Computed values

r2SCAN meta-GGA predicts that orthorhombic Hf5TiFe6 (space group Immm) has a mean Bader charge (Hf) of 1.29 e, a mean Bader charge (Ti) of 1.31 e and a mean Bader charge (Fe) of -1.29 e.
r2SCAN meta-GGA gives Rh4AuIn5 (space group P4/mmm) a mean Bader charge (Rh) of -0.70 e, a mean Bader charge (Au) of -0.71 e and a mean Bader charge (In) of 0.70 e.